Calculations on a surface Ru atom (bonded to H and 9 Ru; level with the adsorbate-free surface's top heavy atom) beside reacted SiMe3(OEt) (split into C4H11OSi (on Ru) and CH3 (on Ru)) on bare Ru(0001) slab (coverage 0.99 per nm²) with r2SCAN on r2SCAN+rVV10 geometries (remark: other products may be lower) yield a Bader charge of Ru (ground state) of -0.01 e and a Bader charge of Ru (with the core hole, counting its charge) of -0.29 e.